DFT (PBEsol) run on Ba2Sr2Cd4Si3Ge [I4mm, no. 107] finished: ΔEf = -0.39 eV atom⁻¹
DFT (PBEsol) run on Mo3Rh2Pt [P-6m2, no. 187] finished: bulk modulus = 293 GPa
r2SCAN-L run on Ba4BiAsO8 [Cmmm, no. 65], uniaxially strained by +1.5% along [100] finished: calculated energy band gap = 1.57 eV
r2SCAN meta-GGA run on Pt2CoAl3 [P4/mmm, no. 123] (remark: without LO-TO splitting) finished: highest phonon wavenumber at q = 0 (without LO–TO splitting) = 358 1/cm
HSE06 hybrid DFT run on Ba3Sc2ZrS5O4 [P1, no. 1] (remark: doubtful) finished: conduction-band effective mass = 3.72 m_e
HSE06+BSE run on AlBN2 [P-4m2, no. 115] finished: BSE refractive index at 589 nm = 2.279
r2SCAN+SOC run on SnSi4C [Imm2, no. 44], at 8 GPa finished: density of states within about 0.2 eV of the Fermi energy = 0.211 states/eV per atom
PET-MAD-S 1.6 (machine-learned potential) run on Fr2KBiH2F4 [I4/mmm, no. 139] finished: volume per atom = 22.8 A^3/atom
DFT (PBEsol) run on FeRh4Ge3 [P4/mmm, no. 123] (remark: doubtful: the cell is unstable against strain in DFT) finished: elastic constant C11 = 204.1 GPa, elastic constant C12 = 243.5 GPa, elastic constant C13 = 162.6 GPa, elastic constant C33 = 302.8 GPa, elastic constant C44 = 31.68 GPa
DFT (PBEsol) run on CuAsN2 [I-42d] finished: elastic constant C44 = 86.09 GPa, Hill-averaged Poisson ratio = 0.321, longitudinal wave velocity of the polycrystalline aggregate = 6.455 km/s, isotropic aggregate VS = 3.314 km/s, Debye temperature (elastic) = 495.3 K
r2SCAN meta-GGA run on La2TeH4 [R-3m, no. 166] (remark: doubtful) finished: conduction-band effective mass = 0.76 m_e
DFT (PBEsol) run on AgBSe2 [I-42d, no. 122] finished: volume per atom = 18.6 A^3/atom
r2SCAN+SOC run on SnGe2Pb2 [Imm2, no. 44] finished: ΔEf = 0.17 eV atom⁻¹
r2SCAN+rVV10 run on Cs2SnPbSb2 [Pm] finished: volume per atom = 41.6 A^3/atom
DFT (PBEsol) run on NbTa2Ru3 [Cmmm, no. 65] finished: isotropic aggregate VS = 2.289 km/s, Debye temperature (elastic) = 307.6 K
CHGNet 0.3.0 (machine-learned potential) run on TiTa2Nb3 [P4/mmm, no. 123] (remark: without LO-TO splitting) finished: highest phonon wavenumber at q = 0 (without LO–TO splitting) = 142 1/cm
WC run on LiPbSb [F-43m] finished: calculated energy band gap = 0.00 eV
r2SCAN meta-GGA run on WRu2Ni [P4/mmm, no. 123] finished: density of states within about 0.4 eV of the Fermi energy = 0.641 states/eV per atom
r2SCAN meta-GGA run on Cu2HgPbS4 [I-42m], +2% biaxial strain in the (001) plane finished: strain perpendicular to the (001) plane = -2.817 %
EAM (force field) run on Ta2FeMo2Ni [C2/m, no. 12] finished: isotropic aggregate VS = 2.391 km/s, Debye temperature (elastic) = 322.6 K
DFT (PBEsol) run on MgPb2ZnSe4 [P-42m] (remark: without LO-TO splitting) finished: highest phonon wavenumber at q = 0 (without LO–TO splitting) = 248 1/cm
r2SCAN+D3(BJ) run on ZrSnS4 [P3m1, no. 156], superlattice with a 1 + 1 repeat finished: ω_max(Γ) of the simulation cell = 360.9 1/cm
optB88-vdW run on HfSeH2 [R-3m, no. 166] (remark: without LO-TO splitting) finished: highest phonon wavenumber at q = 0 (without LO–TO splitting) = 1317 1/cm
r2SCAN meta-GGA run on Y6SnGeC2 [Fm-3m] finished: density of states within about 0.4 eV of the Fermi energy = 0.408 states/eV per atom, ω_max(Γ) of the simulation cell = 500.3 1/cm, mixing energy relative to Y3SnC and Y3GeC in the Pm-3m structure = 3.746 meV per atom